Crystal	Symmetry	Method	Calculated bandgap [eV]
AgBaMgNa	P4/nmm	DFT (r2SCAN)	0.00